Calculated properties

| Compound | Space group | Functional | Result |
|---|---|---|---|
| Li2CdSnTe4 | I-42m | HSE | volume 33 Å³/atom |
| TiGeO4 | Cmmm | r²SCAN | elastic Debye temperature 783.1 K |